Calculated properties

The ligand transfer O* + SF4 → O-SF3* + F*, which hands F to a top Si atom (originally bonded to 4 O) on a-SiO₂, 1.4 free OH per square nanometre (1.45 nm² slab cell) was studied in r2SCAN+rVV10 (remark: one patch of a glass that a learned potential made; other bonds change too; the site is in a strained three-membered ring; the surface is metastable, as it has a lower form), where its d_F-Si (new bond, product) equals 1.59 angstrom and its d_S-O (new bond, product) equals 1.73 angstrom.